Relaxed structures from a DFT study of an adatom of Pd on free-standing monolayer 1T-SnSe2

They can include metastable forms and reference structures, such as a clean host or a free molecule. Learned potentials proposed many of the starting structures, and made any amorphous part.

A slab (PdSe128Sn64, charge +2), relaxed in r2SCAN+rVV10:
193
Lattice="30.5237 0 0 -15.2619 26.4343 0 0 0 19" pbc="T T F"
Se 2.056 1.218 7.771
Se 28.465 1.188 7.83
Se 15.238 24.047 7.762
Se 3.857 4.439 7.902
Se 7.666 4.408 7.945
Se 1.899 7.732 7.939
Se 5.75 7.73 7.915
Se 9.566 7.706 7.945
Se 3.81 11.031 7.933
Se 7.645 11.017 7.921
Se 11.467 11.001 7.943
Se 5.712 14.326 7.932
Se 9.542 14.305 7.918
Se 13.369 14.294 7.936
Se 7.613 17.622 7.933
Se 11.44 17.591 7.907
Se 15.276 17.589 7.929
Se 9.513 20.925 7.938
Se 13.344 20.875 7.89
Se 17.182 20.904 7.948
Se 5.749 1.104 7.965
Se 9.548 1.096 8.015
Se 13.359 1.097 8.038
Se 17.173 1.1 8.046
Se 20.986 1.102 8.04
Se 24.797 1.092 8.02
Se -0.006 4.429 7.97
Se 11.471 4.397 7.993
Se 15.28 4.396 8.026
Se 19.092 4.397 8.042
Se 22.903 4.397 8.037
Se 26.716 4.408 8.019
Se -1.917 7.714 8.011
Se 13.38 7.697 7.984
Se 17.191 7.696 8.018
Se 20.999 7.698 8.038
Se 24.803 7.705 8.034
Se -3.827 11.018 8.028
Se -0.018 11.028 7.983
Se 15.285 10.996 7.979
Se 19.096 11 8.017
Se 22.898 11.009 8.037
Se -5.732 14.328 8.041
Se -1.929 14.333 8.017
Se 1.886 14.335 7.973
Se 17.19 14.299 7.978
Se 20.994 14.315 8.024
Se -7.638 17.639 8.048
Se -3.836 17.64 8.048
Se -0.026 17.64 8.018
Se 3.791 17.637 7.975
Se 19.09 17.616 7.997
Se -9.549 20.948 8.044
Se 1.885 20.941 8.024
Se 5.701 20.939 7.988
Se -11.463 24.244 8.007
Se 3.803 24.24 8.036
Se 7.617 24.239 8.015
Se 11.42 24.226 7.965
Se -5.744 20.943 8.065
Se -1.932 20.94 8.053
Se -7.651 24.236 8.053
Se -3.833 24.234 8.059
Se -0.014 24.237 8.052
Sn -15.238 26.42 8.632
Sn 3.866 0.033 9.528
Sn 5.769 3.344 9.51
Sn 1.975 3.448 9.491
Sn 7.658 6.632 9.514
Sn 3.854 6.685 9.492
Sn 5.74 9.946 9.499
Sn 9.551 9.919 9.515
Sn 13.364 9.907 9.548
Sn 1.918 9.951 9.529
Sn 3.814 13.233 9.522
Sn 7.63 13.219 9.5
Sn 11.448 13.203 9.511
Sn 15.267 13.199 9.544
Sn 5.709 16.516 9.523
Sn 9.519 16.492 9.495
Sn 13.347 16.486 9.502
Sn 17.172 16.492 9.547
Sn 7.603 19.799 9.532
Sn 11.401 19.755 9.486
Sn 15.251 19.765 9.494
Sn 13.266 23 9.479
Sn 17.169 23.066 9.517
Sn 7.656 0.016 9.596
Sn 11.456 0.007 9.619
Sn 15.261 0.002 9.628
Sn 9.564 3.318 9.565
Sn 13.367 3.308 9.602
Sn 17.174 3.304 9.622
Sn 20.983 3.303 9.625
Sn 24.794 3.306 9.602
Sn -1.898 3.368 9.577
Sn -3.818 6.637 9.604
Sn 11.464 6.614 9.555
Sn 15.273 6.607 9.591
Sn 19.083 6.605 9.616
Sn 22.894 6.609 9.62
Sn 0.019 6.674 9.562
Sn -5.724 9.923 9.616
Sn -1.905 9.944 9.588
Sn 17.177 9.905 9.586
Sn 20.99 9.908 9.614
Sn -7.631 13.216 9.615
Sn -3.818 13.23 9.61
Sn -0.003 13.236 9.571
Sn 19.082 13.204 9.588
Sn -5.727 16.525 9.629
Sn -1.915 16.53 9.61
Sn 1.898 16.528 9.567
Sn 20.985 16.509 9.604
Sn -7.633 19.824 9.64
Sn -3.821 19.829 9.643
Sn -0.011 19.828 9.615
Sn 3.797 19.819 9.576
Sn 19.077 19.795 9.578
Sn -9.533 23.128 9.633
Sn -5.723 23.133 9.649
Sn -1.914 23.132 9.639
Sn 1.893 23.127 9.62
Sn 5.695 23.113 9.596
Sn 9.489 23.082 9.56
Sn 3.804 26.431 9.624
Sn 7.602 26.423 9.609
Sn 11.393 26.393 9.575
Se 3.792 2.23 11.065
Se 7.609 2.228 11.137
Se 26.79 2.154 11.133
Se 5.724 5.529 11.079
Se 9.531 5.522 11.122
Se 1.974 5.59 11.094
Se 0.024 8.838 11.142
Se 3.843 8.848 11.088
Se 7.631 8.824 11.087
Se 11.441 8.82 11.118
Se 1.922 12.126 11.121
Se 5.732 12.127 11.088
Se 9.535 12.119 11.087
Se 13.347 12.119 11.112
Se 3.821 15.417 11.118
Se 7.628 15.41 11.086
Se 11.438 15.416 11.08
Se 15.248 15.421 11.108
Se 5.722 18.706 11.124
Se 9.525 18.684 11.085
Se 13.339 18.712 11.067
Se 17.139 18.728 11.119
Se 11.41 21.934 11.088
Se 7.621 21.994 11.146
Se 15.229 22.03 11.051
Se -13.365 25.331 11.121
Pd 30.322 0.117 11.152
Se 11.435 2.217 11.177
Se 15.261 2.206 11.198
Se 19.091 2.194 11.204
Se 22.929 2.179 11.191
Se 0.172 2.472 11.238
Se -1.859 5.516 11.176
Se 13.35 5.516 11.162
Se 17.175 5.507 11.19
Se 21.005 5.497 11.201
Se 24.84 5.486 11.187
Se -3.79 8.812 11.188
Se 15.259 8.816 11.155
Se 19.082 8.809 11.186
Se 22.909 8.804 11.197
Se -5.716 12.117 11.196
Se -1.896 12.126 11.171
Se 17.162 12.118 11.152
Se 20.984 12.115 11.187
Se -7.641 15.424 11.199
Se -3.816 15.424 11.197
Se 0.006 15.422 11.163
Se 19.06 15.423 11.16
Se -9.569 18.733 11.191
Se -5.737 18.729 11.217
Se -1.91 18.724 11.203
Se 1.908 18.716 11.167
Se -7.656 22.04 11.222
Se -3.827 22.035 11.224
Se -0.005 22.025 11.205
Se 3.811 22.012 11.179
Se -11.495 22.053 11.169
Se 13.208 25.048 11.227
Se -1.917 25.339 11.211
Se 1.91 25.326 11.207
Se 5.733 25.311 11.195
Se 9.553 25.285 11.175
Se -9.589 25.36 11.178
Se -5.746 25.352 11.206

A slab (PdSe72Sn36, charge +1, net moment 1 μB), relaxed in rev-vdW-DF2:
109
Lattice="23.0873 0 0 -11.5437 19.9942 0 0 0 19" pbc="T T F"
Se 2.073 1.207 7.763
Se 20.998 1.207 7.788
Se 11.535 17.596 7.762
Se 5.779 1.106 7.944
Se 7.712 4.436 7.918
Se 11.559 4.434 7.94
Se -0.01 4.478 7.942
Se 3.868 4.455 7.902
Se 1.913 7.788 7.914
Se 5.782 7.776 7.895
Se 9.633 7.768 7.912
Se 13.483 7.766 7.939
Se -0.017 11.119 7.94
Se 3.835 11.115 7.905
Se 7.7 11.098 7.894
Se 11.557 11.097 7.917
Se 15.396 11.108 7.949
Se 1.906 14.45 7.941
Se 5.755 14.444 7.914
Se 9.619 14.416 7.901
Se 13.476 14.437 7.943
Se 7.66 17.764 7.941
Se 9.622 1.107 7.951
Se 13.472 1.11 7.96
Se 17.319 1.103 7.977
Se 15.408 4.434 7.962
Se 19.248 4.443 7.977
Se -1.936 7.785 7.957
Se 17.318 7.772 7.959
Se -3.855 11.118 7.961
Se -5.776 14.448 7.972
Se -1.939 14.449 7.964
Se -7.68 17.764 7.964
Se -3.856 17.773 7.973
Se -0.012 17.774 7.962
Se 3.833 17.778 7.957
Sn 23.083 0.002 8.651
Sn 5.794 3.348 9.524
Sn 9.631 3.336 9.54
Sn 1.957 3.433 9.515
Sn 0.004 6.71 9.55
Sn 3.863 6.707 9.504
Sn 7.706 6.668 9.51
Sn 11.55 6.661 9.532
Sn 1.922 10.011 9.521
Sn 5.767 10 9.495
Sn 9.622 9.986 9.51
Sn 13.47 9.986 9.539
Sn 3.835 13.324 9.521
Sn 7.667 13.295 9.503
Sn 11.541 13.303 9.523
Sn 5.734 16.636 9.549
Sn 9.549 16.582 9.513
Sn 7.715 0.002 9.564
Sn 11.542 0 9.56
Sn 13.471 3.333 9.559
Sn 17.315 3.333 9.579
Sn -1.92 3.392 9.584
Sn -3.853 6.689 9.571
Sn 15.393 6.661 9.559
Sn -5.772 9.998 9.558
Sn -1.927 10.013 9.557
Sn -7.687 13.312 9.562
Sn -3.848 13.33 9.573
Sn -0.006 13.333 9.551
Sn -9.593 16.622 9.552
Sn -5.756 16.653 9.588
Sn -1.925 16.662 9.574
Sn 1.908 16.657 9.558
Sn -7.648 19.991 9.552
Sn 3.824 19.987 9.571
Sn 7.646 19.961 9.583
Se 3.825 2.234 11.107
Se 7.691 2.232 11.142
Se 1.965 5.625 11.125
Se 5.773 5.565 11.109
Se 9.618 5.56 11.128
Se 0.008 8.91 11.148
Se 3.863 8.906 11.111
Se 7.691 8.889 11.104
Se 11.538 8.885 11.127
Se 1.926 12.217 11.134
Se 5.762 12.196 11.11
Se 9.61 12.213 11.108
Se 13.456 12.217 11.141
Se 3.832 15.532 11.148
Se 7.656 15.48 11.124
Se 11.521 15.565 11.106
Pd 22.977 0.063 11.183
Se 11.542 2.223 11.155
Se 15.396 2.214 11.17
Se 19.279 2.198 11.16
Se 0.096 2.478 11.238
Se -1.917 5.6 11.178
Se 13.465 5.556 11.152
Se 17.324 5.554 11.17
Se -3.849 8.901 11.17
Se 15.39 8.887 11.154
Se -5.776 12.213 11.172
Se -1.923 12.224 11.164
Se -7.69 15.536 11.178
Se -3.846 15.549 11.183
Se -0.004 15.548 11.165
Se 9.446 18.672 11.236
Se -9.519 18.825 11.185
Se -5.756 18.885 11.178
Se -1.921 18.89 11.173
Se 1.911 18.877 11.171
Se 5.736 18.854 11.178

A slab (PdSe128Sn64, charge +1, net moment 1 μB), relaxed in r2SCAN+rVV10:
193
Lattice="30.5237 0 0 -15.2619 26.4343 0 0 0 19" pbc="T T F"
Se 2.047 1.2 7.79
Se 28.465 1.189 7.826
Se 15.246 24.062 7.79
Se 5.727 1.097 7.944
Se 9.537 1.097 7.938
Se 13.355 1.1 7.934
Se 17.175 1.102 7.94
Se 3.836 4.423 7.901
Se 7.644 4.402 7.905
Se 11.457 4.399 7.915
Se 15.275 4.4 7.929
Se 19.094 4.399 7.949
Se -1.915 7.715 7.946
Se 1.901 7.726 7.9
Se 5.738 7.719 7.88
Se 9.552 7.705 7.89
Se 13.368 7.702 7.907
Se 17.184 7.701 7.928
Se 20.999 7.699 7.949
Se -3.825 11.016 7.934
Se -0.012 11.022 7.908
Se 3.813 11.023 7.878
Se 7.641 11.014 7.871
Se 11.459 11.007 7.885
Se 15.276 11.006 7.907
Se 19.089 11.006 7.929
Se 22.895 11.01 7.941
Se -5.731 14.324 7.934
Se -1.922 14.326 7.917
Se 1.896 14.326 7.891
Se 5.719 14.321 7.87
Se 9.543 14.31 7.871
Se 13.365 14.309 7.889
Se 17.181 14.313 7.915
Se 20.987 14.318 7.934
Se -7.638 17.632 7.947
Se -3.83 17.632 7.933
Se -0.015 17.632 7.911
Se 3.803 17.629 7.891
Se 7.622 17.621 7.877
Se 11.446 17.606 7.879
Se 15.272 17.613 7.905
Se 19.081 17.627 7.938
Se -1.923 20.935 7.933
Se 1.895 20.936 7.916
Se 5.71 20.934 7.908
Se 9.522 20.925 7.9
Se 13.349 20.9 7.9
Se 17.176 20.926 7.944
Se -3.827 24.233 7.946
Se -0.008 24.236 7.934
Se 3.809 24.238 7.934
Se 7.623 24.235 7.946
Se 20.994 1.102 7.958
Se 24.812 1.091 7.989
Se -0.006 4.431 7.952
Se 22.913 4.394 7.971
Se 26.723 4.401 7.99
Se 24.805 7.702 7.959
Se -9.546 20.938 7.968
Se -5.738 20.936 7.954
Se -11.449 24.233 7.977
Se -7.644 24.233 7.968
Se 11.421 24.223 7.951
Sn -15.257 26.431 8.689
Sn 7.63 13.218 9.447
Sn 3.862 0.004 9.541
Sn 7.654 0.004 9.534
Sn 11.455 0.002 9.518
Sn 15.262 0 9.515
Sn 5.753 3.328 9.494
Sn 9.555 3.311 9.498
Sn 13.363 3.306 9.505
Sn 17.173 3.304 9.519
Sn 20.986 3.303 9.541
Sn 1.952 3.417 9.505
Sn -3.818 6.638 9.547
Sn 7.649 6.622 9.47
Sn 11.458 6.611 9.482
Sn 15.269 6.607 9.499
Sn 19.081 6.606 9.52
Sn 22.894 6.608 9.541
Sn 0.01 6.663 9.516
Sn 3.841 6.668 9.469
Sn -5.726 9.924 9.524
Sn -1.909 9.938 9.508
Sn 1.914 9.942 9.471
Sn 5.734 9.936 9.452
Sn 9.547 9.916 9.46
Sn 13.361 9.909 9.477
Sn 17.175 9.908 9.5
Sn 20.987 9.91 9.519
Sn -7.631 13.217 9.515
Sn -3.819 13.227 9.507
Sn -0.002 13.231 9.482
Sn 3.815 13.228 9.455
Sn 11.448 13.208 9.459
Sn 15.265 13.206 9.481
Sn 19.08 13.209 9.505
Sn -9.536 16.513 9.518
Sn -5.725 16.523 9.517
Sn -1.912 16.527 9.499
Sn 1.901 16.525 9.474
Sn 5.714 16.516 9.455
Sn 9.524 16.5 9.452
Sn 13.351 16.499 9.469
Sn 17.172 16.503 9.498
Sn -7.627 19.821 9.538
Sn -3.817 19.827 9.519
Sn -0.007 19.827 9.498
Sn 3.802 19.821 9.481
Sn 7.609 19.805 9.471
Sn 11.408 19.774 9.468
Sn 15.257 19.788 9.494
Sn 19.086 19.804 9.534
Sn 13.278 23.035 9.504
Sn -5.717 23.129 9.538
Sn -1.91 23.131 9.517
Sn 1.897 23.128 9.506
Sn 5.7 23.119 9.508
Sn 9.496 23.094 9.516
Sn 17.19 23.087 9.541
Sn 3.805 26.431 9.524
Sn 7.604 26.422 9.547
Sn 24.801 3.304 9.564
Sn -1.895 3.368 9.58
Sn -9.523 23.121 9.561
Sn 11.398 26.392 9.579
Se 7.633 8.824 11.037
Se 3.839 8.854 11.044
Se 1.916 12.133 11.049
Se 5.729 12.128 11.03
Se 9.536 12.118 11.032
Se 13.349 12.115 11.05
Se 3.815 15.42 11.04
Se 7.622 15.409 11.03
Se 11.437 15.412 11.036
Se 5.713 18.708 11.048
Se 9.514 18.683 11.043
Se 3.806 2.225 11.064
Se 7.632 2.219 11.086
Se 11.447 2.21 11.085
Se 15.262 2.203 11.091
Se 19.078 2.196 11.106
Se 22.901 2.19 11.127
Se 26.76 2.173 11.125
Se 5.731 5.53 11.051
Se 9.541 5.518 11.06
Se 13.354 5.512 11.073
Se 17.17 5.507 11.092
Se 20.989 5.505 11.112
Se 24.816 5.506 11.128
Se -1.893 5.565 11.131
Se 1.961 5.6 11.074
Se -3.809 8.837 11.108
Se 11.445 8.816 11.05
Se 15.26 8.813 11.07
Se 19.078 8.811 11.092
Se 22.899 8.814 11.106
Se 0.016 8.851 11.08
Se -5.721 12.125 11.095
Se -1.902 12.134 11.078
Se 17.166 12.113 11.073
Se 20.985 12.116 11.092
Se -7.631 15.419 11.097
Se -3.813 15.425 11.086
Se 0.003 15.425 11.064
Se 15.253 15.412 11.06
Se 19.072 15.416 11.086
Se -9.54 18.714 11.111
Se -5.721 18.722 11.104
Se -1.907 18.724 11.084
Se 1.905 18.719 11.063
Se 13.338 18.706 11.05
Se 17.156 18.715 11.086
Se 11.393 21.936 11.074
Se -11.444 22.014 11.13
Se -7.626 22.026 11.126
Se -3.813 22.028 11.104
Se -0.003 22.024 11.086
Se 3.803 22.014 11.078
Se 7.605 21.995 11.079
Se 15.238 22.025 11.064
Se -13.285 25.293 11.135
Se -9.525 25.338 11.13
Se -5.715 25.339 11.111
Se -1.907 25.334 11.096
Se 1.901 25.326 11.094
Se 5.704 25.314 11.107
Se 9.496 25.291 11.13
Pd 30.368 0.09 11.187
Se 0.111 2.489 11.21
Se 13.162 25.093 11.209

A slab (PdSe72Sn36), relaxed in rev-vdW-DF2:
109
Lattice="23.0873 0 0 -11.5437 19.9942 0 0 0 19" pbc="T T F"
Se 2.076 1.197 7.782
Se 21.009 1.2 7.781
Se 11.544 17.598 7.781
Se 9.617 1.114 7.924
Se 13.471 1.114 7.925
Se 7.689 4.438 7.932
Se 11.544 4.44 7.925
Se 15.399 4.439 7.933
Se 0 4.487 7.942
Se -1.927 7.781 7.925
Se 1.927 7.781 7.924
Se 5.773 7.771 7.924
Se 9.618 7.776 7.924
Se 13.47 7.776 7.925
Se 17.315 7.771 7.925
Se -3.846 11.109 7.913
Se 0 11.11 7.912
Se 3.846 11.109 7.912
Se 7.7 11.109 7.924
Se 11.544 11.116 7.932
Se 15.388 11.109 7.925
Se -5.768 14.434 7.925
Se -1.922 14.439 7.912
Se 1.922 14.439 7.911
Se 5.768 14.435 7.924
Se -7.658 17.751 7.942
Se -3.841 17.772 7.925
Se 0 17.77 7.913
Se 3.841 17.773 7.924
Se 7.658 17.751 7.942
Se 5.769 1.105 7.952
Se 17.319 1.106 7.952
Se 3.842 4.442 7.952
Se 19.245 4.442 7.953
Se 9.618 14.446 7.952
Se 13.471 14.446 7.952
Sn -0.002 0.001 8.688
Sn 9.621 3.334 9.528
Sn 13.467 3.334 9.529
Sn -3.851 6.689 9.539
Sn 0 6.697 9.54
Sn 3.851 6.689 9.538
Sn 7.698 6.664 9.527
Sn 11.544 6.664 9.522
Sn 15.39 6.664 9.529
Sn -5.767 9.999 9.519
Sn -1.924 10.005 9.516
Sn 1.925 10.005 9.516
Sn 5.768 9.999 9.517
Sn 9.621 9.996 9.528
Sn 13.467 9.995 9.528
Sn -7.676 13.314 9.539
Sn -3.841 13.325 9.516
Sn 0 13.329 9.508
Sn 3.841 13.325 9.516
Sn 7.677 13.314 9.538
Sn -5.744 16.645 9.54
Sn 5.743 16.646 9.54
Sn -1.917 16.658 9.516
Sn 1.917 16.658 9.516
Sn -3.824 19.985 9.538
Sn 0.001 19.989 9.518
Sn 3.825 19.985 9.539
Sn 5.772 3.332 9.554
Sn 17.315 3.332 9.555
Sn -1.924 3.392 9.57
Sn 1.923 3.391 9.569
Sn 11.544 13.329 9.554
Sn -9.568 16.632 9.57
Sn 9.568 16.632 9.568
Sn -7.643 19.963 9.57
Sn 7.644 19.964 9.57
Se 3.832 2.213 11.143
Se 7.704 2.22 11.135
Se 11.544 2.218 11.123
Se 15.384 2.22 11.136
Se 19.255 2.212 11.144
Se -1.941 5.624 11.149
Se 1.942 5.624 11.148
Se 5.775 5.561 11.134
Se 9.625 5.557 11.125
Se 13.463 5.557 11.126
Se 17.313 5.562 11.136
Se -3.856 8.906 11.127
Se 0 8.912 11.127
Se 3.857 8.906 11.126
Se 7.693 8.888 11.122
Se 11.544 8.881 11.125
Se 15.395 8.888 11.123
Se -5.759 12.201 11.127
Se -1.92 12.221 11.115
Se 1.92 12.221 11.114
Se 5.759 12.201 11.126
Se 9.615 12.213 11.134
Se 13.473 12.213 11.135
Se -7.642 15.501 11.149
Se -3.825 15.538 11.127
Se 0 15.547 11.115
Se 3.825 15.538 11.127
Se 7.644 15.502 11.148
Se 11.543 15.569 11.143
Se -5.701 18.862 11.149
Se -1.902 18.881 11.127
Se 1.902 18.881 11.127
Se 5.703 18.863 11.149
Pd 0.003 -0.001 11.199
Se 0 2.444 11.217
Se -9.424 18.771 11.219
Se 9.429 18.773 11.216

A slab (PdSe128Sn64), relaxed in r2SCAN+rVV10:
193
Lattice="30.5237 0 0 -15.2619 26.4343 0 0 0 19" pbc="T T F"
Se 2.05 1.183 7.803
Se 28.474 1.183 7.802
Se 15.262 24.068 7.802
Se 5.721 1.094 7.95
Se 9.538 1.102 7.911
Se 13.355 1.103 7.894
Se 17.169 1.103 7.894
Se 20.986 1.102 7.911
Se 24.803 1.094 7.949
Se 0 4.446 7.941
Se 7.62 4.399 7.922
Se 11.442 4.404 7.9
Se 15.262 4.406 7.893
Se 19.082 4.404 7.9
Se 22.904 4.399 7.922
Se 26.716 4.408 7.949
Se -1.909 7.725 7.916
Se 1.91 7.725 7.916
Se 5.723 7.709 7.912
Se 9.535 7.707 7.901
Se 13.353 7.709 7.892
Se 17.171 7.709 7.892
Se 20.989 7.707 7.9
Se 24.801 7.709 7.911
Se -3.817 11.021 7.896
Se 0 11.023 7.9
Se 3.817 11.021 7.897
Se 7.633 11.014 7.895
Se 11.447 11.014 7.893
Se 15.262 11.015 7.892
Se 19.077 11.014 7.892
Se 22.891 11.014 7.893
Se -5.723 14.319 7.89
Se -1.907 14.322 7.893
Se 1.908 14.322 7.894
Se 5.723 14.319 7.892
Se 9.54 14.317 7.894
Se 13.355 14.323 7.9
Se 17.169 14.323 7.899
Se 20.984 14.317 7.893
Se -7.626 17.618 7.896
Se -3.812 17.621 7.893
Se 0 17.623 7.893
Se 3.813 17.621 7.894
Se 7.626 17.618 7.897
Se 11.447 17.623 7.911
Se 15.262 17.635 7.921
Se 19.077 17.623 7.91
Se -9.527 20.919 7.915
Se -5.715 20.923 7.899
Se -1.905 20.926 7.893
Se 1.905 20.925 7.893
Se 5.716 20.923 7.9
Se 9.527 20.918 7.915
Se 13.349 20.932 7.949
Se 17.175 20.933 7.949
Se -11.412 24.212 7.941
Se -7.617 24.226 7.915
Se -3.809 24.23 7.897
Se 0 24.231 7.891
Se 3.809 24.23 7.897
Se 7.617 24.225 7.915
Se 11.411 24.211 7.94
Se 3.808 4.408 7.95
Sn 0 0 8.727
Sn 15.262 -0.001 9.47
Sn 5.724 3.305 9.525
Sn 9.541 3.306 9.49
Sn 13.355 3.306 9.473
Sn 17.169 3.306 9.473
Sn 20.983 3.306 9.489
Sn 24.8 3.305 9.524
Sn -3.821 6.64 9.506
Sn 0 6.646 9.509
Sn 3.821 6.64 9.506
Sn 7.633 6.61 9.49
Sn 11.448 6.609 9.474
Sn 15.262 6.609 9.469
Sn 19.076 6.609 9.474
Sn 22.891 6.61 9.489
Sn -5.727 9.925 9.477
Sn -1.911 9.93 9.481
Sn 1.911 9.93 9.482
Sn 5.727 9.925 9.478
Sn 9.541 9.913 9.473
Sn 13.355 9.912 9.469
Sn 17.169 9.912 9.468
Sn 20.983 9.913 9.472
Sn -7.63 13.217 9.469
Sn -3.816 13.223 9.471
Sn 0 13.224 9.472
Sn 3.817 13.223 9.472
Sn 7.63 13.217 9.471
Sn 11.447 13.215 9.473
Sn 15.262 13.215 9.473
Sn 19.077 13.215 9.472
Sn -9.53 16.512 9.476
Sn -5.719 16.518 9.47
Sn -1.906 16.522 9.47
Sn 1.907 16.522 9.471
Sn 5.719 16.518 9.472
Sn 9.53 16.512 9.477
Sn 13.354 16.519 9.488
Sn 17.17 16.519 9.488
Sn -11.422 19.805 9.504
Sn -7.618 19.814 9.48
Sn -3.809 19.822 9.472
Sn 0 19.824 9.471
Sn 3.81 19.822 9.472
Sn 7.618 19.814 9.481
Sn 11.422 19.805 9.505
Sn 15.262 19.825 9.524
Sn -13.3 23.102 9.55
Sn -9.506 23.111 9.508
Sn -5.707 23.124 9.481
Sn -1.902 23.128 9.471
Sn 1.903 23.128 9.471
Sn 5.707 23.124 9.481
Sn 9.506 23.111 9.508
Sn 13.3 23.101 9.549
Sn -7.601 26.424 9.506
Sn -3.803 26.432 9.477
Sn 3.803 26.432 9.477
Sn 7.601 26.424 9.506
Sn 11.395 26.401 9.55
Sn -1.905 3.366 9.55
Sn 1.905 3.365 9.551
Sn -11.395 26.401 9.551
Se 15.262 2.204 11.048
Se 13.357 5.509 11.049
Se 17.167 5.509 11.049
Se 11.45 8.813 11.049
Se 15.262 8.812 11.046
Se 19.074 8.813 11.048
Se -5.728 12.126 11.05
Se 9.54 12.115 11.048
Se 13.355 12.113 11.048
Se 17.169 12.113 11.048
Se 20.984 12.116 11.047
Se -7.625 15.411 11.05
Se -3.814 15.421 11.049
Se 0 15.424 11.05
Se -1.904 18.722 11.05
Se 1.904 18.722 11.05
Se 0 22.026 11.049
Se 3.803 2.196 11.094
Se 7.645 2.202 11.08
Se 11.455 2.203 11.056
Se 19.069 2.203 11.055
Se 22.879 2.203 11.08
Se 26.721 2.196 11.093
Se 5.73 5.52 11.081
Se 9.547 5.512 11.061
Se 20.977 5.512 11.06
Se 24.794 5.52 11.08
Se -1.93 5.59 11.097
Se 1.93 5.59 11.097
Se -3.831 8.848 11.066
Se 0 8.849 11.069
Se 3.831 8.848 11.067
Se 7.635 8.819 11.056
Se 22.889 8.819 11.055
Se -1.91 12.131 11.053
Se 1.91 12.131 11.054
Se 5.728 12.126 11.051
Se 3.814 15.421 11.05
Se 7.625 15.411 11.051
Se 11.443 15.413 11.055
Se 15.262 15.41 11.059
Se 19.082 15.413 11.054
Se -9.515 18.693 11.065
Se -5.711 18.715 11.053
Se 5.712 18.715 11.054
Se 9.515 18.693 11.066
Se 13.347 18.712 11.079
Se 17.177 18.712 11.079
Se -11.385 21.967 11.096
Se -7.598 22.01 11.068
Se -3.801 22.023 11.053
Se 3.801 22.023 11.053
Se 7.599 22.01 11.069
Se 11.386 21.968 11.096
Se 15.262 22.042 11.093
Se -9.455 25.31 11.096
Se -5.684 25.328 11.066
Se -1.897 25.332 11.051
Se 1.897 25.332 11.051
Se 5.685 25.328 11.066
Se 9.456 25.31 11.096
Pd 0.001 -0.001 11.198
Se 0 2.44 11.171
Se -13.148 25.214 11.172
Se 13.149 25.214 11.17
